First-principles data

* transfer of one acetylacetonate ligand from adsorbed Ru(acac)3 to the Ru(10-11) surface to leave adsorbed Ru(acac)2, acac: acetylacetonate: rev-vdW-DF2 (remark: this method missed its lab check) ETS relative to the gas-phase reactant -5.04 eV
* surface reaction MoOCl4_ads → MoOCl3_ads + Cl_ads on Mo(110) with 8.0 × 10¹⁴ cm⁻² of preadsorbed Cl, simulation cell of 1.12 nm² in the surface plane: rev-vdW-DF2 (remark: this method missed its lab check on clean surfaces' barriers; the layer rearranges into a higher form than its reference, and a lower one may exist; any barrier to entering the layer is left out; only an estimate, as no saddle converged) ETS relative to the gas-phase reactant -1.08 eV
* O2* → 2 O* on acac-precovered Rh(111) (1.3 acac/nm²), 1.57 nm² cell, acac: acetylacetonate: rev-vdW-DF2 (remark: this method missed its lab check on clean surfaces' barriers; any barrier to entering the layer is left out) ETS relative to the gas-phase reactant -1.73 eV
* SiHF3(ads) → SiHF2(ads) + F(ads) on the Ir(111) surface: RPBE//rev-vdW-DF2 (remark: it probably has a faster way to split) ETS relative to the gas-phase reactant 1.52 eV